DFT results

Q: What does LAK on r2SCAN geometries give for an O atom (bonded to 1 In, 1 Ga and 2 Zn; 3.80 Å from the defect) at interstitial H (charge -1; as a hydroxyl; nearest metals Ga at 2.3 Å, Ga at 2.4 Å, Zn at 2.4 Å, In at 2.6 Å and Zn at 2.7 Å) in a-InGaZnO$_4$ (remark: such values missed their lab check; a learned potential made the glass; it may ionize in a larger cell; metals trap two of the electrons, and in HSE06 such forms are almost never as stable as charge +1; includes a lasting rearrangement of the glass; the sign means little, as η is near 1)?
A: The ¹⁷O quadrupolar coupling constant C_Q is -2.17 MHz.

Task: estimate the LAK on r2SCAN geometries result for an O atom (bonded to 2 In, 1 Ga and 1 Zn; 2.72 Å from the defect) at interstitial H (charge +1; as a hydroxyl; nearest metals Zn at 2.5 Å, In at 2.6 Å, In at 2.7 Å, In at 2.9 Å and In at 3.2 Å) in amorphous In-Ga-Zn-O (In:Ga:Zn = 2:1:1) (remark: such values missed their lab check; a learned potential made the glass).
Answer: ¹⁷O quadrupolar coupling constant C_Q -2.25 MHz

Q: What does r2SCAN give for an O atom (bonded to 1 In, 1 Ga and 1 Zn; 2.83 Å from the defect) at interstitial H (charge -1; as H on metal; nearest metals In at 1.8 Å, Ga at 2.3 Å, Ga at 2.7 Å, Zn at 2.8 Å and Zn at 3.0 Å) in amorphous In-Ga-Zn oxide (In:Ga:Zn = 4:2:3) (remark: such values missed their lab check; a learned potential made the glass; usually not the lowest form at this charge)?
A: The ¹⁷O quadrupolar coupling constant C_Q is 5.11 MHz and the η$_Q$ is 0.44.

Task: estimate the LAK on r2SCAN geometries result for an O atom (bonded to 4 In; 3.49 Å from the defect) at interstitial H (charge -1; as H on metal; nearest metals In at 1.9 Å, In at 2.0 Å, Ga at 2.8 Å, Ga at 3.2 Å and In at 3.4 Å) in amorphous indium gallium oxide with an atomic In:Ga ratio of 3:1 (remark: such values missed their lab check; a learned potential made the glass; usually not the lowest form at this charge).
Answer: ¹⁷O quadrupolar coupling constant C_Q 1.53 MHz

Task: estimate the LAK on r2SCAN geometries result for an O atom (bonded to 1 Ga and 3 Zn at 1.89 to 2.12 Å) in amorphous In-Ga-Zn oxide (In:Ga:Zn = 1:4:1) (defect-free, quenched sample 1) (remark: such values missed their lab check; a learned potential made the glass).
Answer: ¹⁷O quadrupolar coupling constant C_Q -1.73 MHz

Task: estimate the r2SCAN result for an O atom (bonded to 2 Ga and 1 Zn at 1.83 to 1.98 Å) in amorphous gallium zinc oxide with an atomic Ga:Zn ratio of 1:1 (quenched sample no. 2, free of defects) (remark: such values missed their lab check; a learned potential made the glass).
Answer: ¹⁷O quadrupolar coupling constant C_Q 3.93 MHz and η$_Q$ 0.52

Q: What does HSE06 on r2SCAN geometries give for an O atom (bonded to 1 In and 2 Ga; 3.40 Å from the defect) at interstitial H (charge +1; as a hydroxyl; nearest metals Ga at 2.3 Å, Ga at 2.5 Å, Zn at 2.6 Å, In at 2.7 Å and Zn at 3.2 Å) in amorphous In-Ga-Zn-O (In:Ga:Zn = 2:2:1) (remark: such values missed their lab check; a learned potential made the glass)?
A: The ¹⁷O quadrupolar coupling constant C_Q is -2.60 MHz.

Task: estimate the HSE06 on r2SCAN geometries result for an O atom (bonded to 4 In; to 5 In without the defect; 3.57 Å from the defect) at an O vacancy (charge 0; the missing O was bonded to 3 In and 1 Zn; nearest metals In at 1.8 Å, Zn at 2.4 Å, In at 2.6 Å, In at 2.7 Å and In at 3.0 Å) in amorphous In-Zn oxide (In:Zn = 5:1) (remark: such values missed their lab check; a learned potential made the glass; it may ionize in a larger cell).
Answer: ¹⁷O quadrupolar coupling constant C_Q -1.82 MHz

Task: estimate the HSE06 on r2SCAN geometries result for an O atom (bonded to 3 In and 1 Ga; 2.43 Å from the defect) at interstitial H (charge -1; as H on metal; nearest metals Ga at 1.8 Å, In at 1.9 Å, In at 2.7 Å, Ga at 2.9 Å and Ga at 3.4 Å) in amorphous In-Ga oxide (In:Ga = 1:2) (remark: such values missed their lab check; a learned potential made the glass; usually not the lowest form at this charge).
Answer: ¹⁷O quadrupolar coupling constant C_Q 1.64 MHz

Q: What does r2SCAN with semicore states give for an O atom (bonded to 1 In, 2 Ga and 1 Zn at 2.00 to 2.10 Å) in amorphous In-Ga-Zn-O (In:Ga:Zn = 1:2:1) (quenched sample no. 1, free of defects) (remark: such values missed their lab check; a learned potential made the glass; the sign means little, as η is near 1)?
A: The ¹⁷O quadrupolar coupling constant C_Q is 2.47 MHz.

Task: estimate the HSE06 on r2SCAN geometries result for an O atom (bonded to 4 Zn; 3.17 Å from the defect) at an O vacancy holding one H (charge +1; as H on metal; the missing O was bonded to 1 In, 1 Ga and 2 Zn; nearest metals Ga at 1.9 Å, Zn at 2.0 Å, Zn at 2.4 Å, In at 2.8 Å and Zn at 3.6 Å) in amorphous In-Ga-Zn oxide (In:Ga:Zn = 1:3:6) (remark: such values missed their lab check; a learned potential made the glass).
Answer: ¹⁷O quadrupolar coupling constant C_Q 1.54 MHz

Task: estimate the r2SCAN result for an O atom (bonded to 2 In and 1 Zn; 2.87 Å from the defect) at an O vacancy (charge 0; the missing O was bonded to 4 In; nearest metals In at 1.7 Å, In at 2.2 Å, In at 2.3 Å, In at 2.6 Å and Zn at 3.1 Å) in amorphous indium zinc oxide with an atomic In:Zn ratio of 1:1 (remark: such values missed their lab check; a learned potential made the glass; includes a lasting rearrangement of the glass).
Answer: ¹⁷O quadrupolar coupling constant C_Q 4.87 MHz and η$_Q$ 0.18